DFT results

MACE-MPA-0 (machine-learned potential) predicts that the CdO (001) surface (space group Fm-3m) (11.8-Å-thick slab) has a γ_surf of 0.52 J m⁻². In experiments on CdO (Fm-3m), the mean surface energy is 0.5 J/m² (rough surface enthalpy from heat of dissolution of powder, heat of solution calorimetry).
DFT-LDA gives HfSiC2 (space group P3m1) a lowest optical phonon frequency at Γ (imaginary shown as negative) of 162.3 cm^-1.
DFT (PBEsol) gives the (11-20) surface of rhombohedral BiAlO3 (space group R3c) (5.4 Å film) an ionisation energy of 5.03 eV.
r2SCAN meta-GGA predicts that the anti-CdCl2-type Cs2O (11-20) surface (6.2-Å-thick slab) (remark: doubtful) has a shortest nearest-neighbor distance of 2.558 angstrom.